{"compound": "Hf2CuSi4 (151) surface", "space_group": "Cmcm, no. 63", "method": "PBEsol", "surface energy σ [J m⁻²]": 1.99}
{"compound": "TiMoTc (111) surface", "space_group": "Cmcm, no. 63", "method": "r²SCAN+rVV10", "surface energy σ [J m⁻²]": 3.45}
{"compound": "Ta5N6 (21-30) surface", "space_group": "P6_3/mcm, no. 193", "method": "r2SCAN", "surface energy σ [J m⁻²]": 2.43}
{"compound": "Mg3Zn12SiTe16", "space_group": "I-4m2", "system": "(116) surface", "method": "r2SCAN", "surface energy σ [J m⁻²]": 0.38}